Within DFT-r2SCAN, Ag₂SiAs₂ in I-42d, #122 is found to have an electron effective mass of 0.22 m_e. Sc4AlInN6 in Cmmm was studied in MS2, where its electron effective mass equals 0.30 m_e. MgCaSbI in R-3m, #166 was studied in rMS-RPBEl, where its electron effective mass equals 0.38 m_e. Within DFT-r2SCAN, Pb4SnS5 in C2/m (remark: doubtful) is found to have an electron effective mass of 0.15 m_e. Tl₅ScS₄ in C2/m, #12 was studied in DFT-HSE06, where its electron effective mass equals 0.35 m_e. Within DFT-HSE06, IrNaS₂ in P-3m1, #164 is found to have an electron effective mass of 0.39 m_e. Within HISS+SOC, ordered In₀.₇₅Ga₀.₂₅Sb₀.₇₅As₀.₂₅ in Pm, #6 is found to have an electron effective mass of 0.05 m_e. Within DFT (LDA), TiRb₂Cl₄Br₂ in I4/mmm, #139 is found to have an electron effective mass of 2.15 m_e. A nanosheet of ordered W₀.₄Mo₀.₆S₁.₈Se₀.₂ in Cm, #8 (1-layer) was studied in r2SCAN+D3(BJ), where its electron effective mass equals 0.41 m_e. Within mBJ, ZnAs₂ (zinc diarsenide) in Pna2₁, #33 is found to have an electron effective mass of 0.51 m_e. Measurements on ZnAs2 (monoclinic, P21/c) find an electron mass of 0.35 m_e. Within DFT-PBEsol, Ba2Sr2Zn3F14 in P3 is found to have an electron effective mass of 0.56 m_e. Within N12-SX, ordered Mg₀.₈Zn₀.₂Se in R3m, #160 is found to have an electron effective mass of 0.20 m_e. Within DFT-r2SCAN, K₂H₂SeS in P1, #1 is found to have an electron effective mass of 0.49 m_e. ordered LiHf₁.₅Zr₀.₅N₃ in Cm, #8 was studied in DFT-PBEsol (remark: doubtful: it relaxed to a cell whose proportions differ from the given one's by over 8%), where its electron effective mass equals 0.61 m_e. Within HSE06+D3, HfP2O6ClF in P3m1 is found to have an electron effective mass of 1.02 m_e. BaSrLa2N2Se2 in Pc was studied in DFT-r2SCAN, where its electron effective mass equals 0.51 m_e. Within DFT-r2SCAN, ordered RbO₂I₀.₅Cl₀.₅ in C2/m, #12 is found to have an electron effective mass of 1.01 m_e. CsRb2Au3As2 in R-3m was studied in OFR2, where its electron effective mass equals 0.29 m_e. In₃Cd₂ZnP₃Se₃ in Cm, #8 was studied in WC, where its electron effective mass equals 0.05 m_e. Within DFT-PBEsol, CuAsSe₂ in Pna2₁, #33 is found to have an electron effective mass of 0.84 m_e. ordered Ca₂Mg₀.₅Cd₀.₅PAs in Cm, #8 was studied in vdW-DF, where its electron effective mass equals 0.19 m_e. ZrCu₃NaTeSeS₂ in Cm, #8 was studied in mBJ, where its electron effective mass equals 1.26 m_e. Within HSE06+D3(BJ), a nanosheet of Mn₂PbBr₆ in C2/m, #12 (2 ML) is found to have an electron effective mass of 2.27 m_e. HfTeSCl₂ in Cm, #8 was studied in v2-sregTM, where its electron effective mass equals 0.50 m_e.